Q: What does r2SCAN+rVV10 give for the reaction AsH3(g) → AsH2* + H* (dissociative adsorption; AsH2 goes to the Ga atom and H to the As atom) at two bonded surface atoms (bare Ga and bare As) on clean Al0.5Ga0.5As(110) (1.36 nm² cell) (remark: one random arrangement of the alloy)?
A: The As-Ga bond length of the newly formed bond in the product is 2.43 Å and the H-As bond length of the newly formed bond in the product is 1.51 Å.